First-principles data

amorphous ternary oxide containing indium and zinc in a mole ratio of 2 to 1, O atom (bonded to 4 In; 3.32 Å from the defect) at interstitial H (charge +1; as a hydroxyl; nearest metals Zn at 2.4 Å, In at 2.6 Å, Zn at 2.8 Å, In at 2.9 Å and In at 2.9 Å) | LAK on r2SCAN geometries (remark: such values missed their lab check; a learned potential made the glass) | ¹⁷O quadrupole coupling constant (C_Q): 2.14 MHz
polar orthorhombic (Pca21) Hf0.5Zr0.5O2 with Sr on 6.25% of the cation sites and compensating vacancies on 3.12% of the O sites, clamped to the polar phase's (001) plane at 0% biaxial strain, in its own lowest orientation, one quasi-random Hf15Zr15Sr2O62 cell | r2SCAN+rVV10 | average volume per cation: 34.02 Å^3 | mean in-plane stress (tensile positive): 0.1 GPa
near-interface O interstitial in the m-HfO2(001)/a-SiO2 stack, 5.2 Å into the amorphous SiO2 from interface 2, bonded to 1 O + 2 Si at charge +1, bonded to 2 Si at charge -2 | HSE06 hybrid DFT (remark: one site in one model; the defect moves or rebonds away from this site; not converged with the cell's size; this method missed its lab check; includes rebonding) | mass-weighted displacement ΔQ between charge states 0 and -2: 14.7 amu^½ Å
amorphous In-Ga oxide (In:Ga = 2:1), In atom (bonded to 6 O; 3.87 Å from the defect) at two interstitial H from a split H2 (charge 0; as one H on metal and a hydroxyl; the metals nearest to either H are In at 1.8 Å, Ga at 2.6 Å, In at 2.7 Å, In at 2.7 Å and In at 2.8 Å) | r2SCAN meta-GGA (remark: such values missed their lab check, which had only other elements; a learned potential made the glass) | ¹¹⁵In NQCC (C_Q): 170 MHz | electric field gradient asymmetry parameter: 0.65